Simulation summary

GeSiSe₃ (C2/m) by HSE06 => calculated monolayer bandgap E_g 1.90 eV
SbP₂O₆F₂ (P3̄) by HSE06 => calculated monolayer bandgap E_g 1.35 eV
Y₂FeC (Immm) by r²SCAN+rVV10 => calculated monolayer bandgap E_g 0.00 eV
BiS2 (P21) by HSE06 => calculated monolayer bandgap E_g 2.03 eV
NbSe₂Cl₂ (P1̄) by r²SCAN+rVV10 => calculated monolayer bandgap E_g 1.38 eV
VOF₃ (P2₁/c) by HSE06 => calculated monolayer bandgap E_g 4.47 eV
AgTaBr₆ (C2/m) by r²SCAN+rVV10 => calculated monolayer bandgap E_g 1.19 eV, calculated monolayer bandgap with SOC 1.14 eV
InSe (P6̄m2) by HSE06 => calculated monolayer bandgap E_g 2.43 eV
GaAlS₃ (Cmc2₁) by r²SCAN+rVV10 => calculated monolayer bandgap E_g 3.39 eV, calculated monolayer direct band gap 3.46 eV
C₃H₆Br₂Cu₂N₆ (P2₁/m) by HSE06 => calculated monolayer bandgap E_g 4.06 eV
RbTaOBr₄ (C2) by HSE06 => calculated monolayer bandgap E_g 3.32 eV
MgAl₂Te₄ (R3̄m) by HSE06 => calculated monolayer bandgap E_g 1.58 eV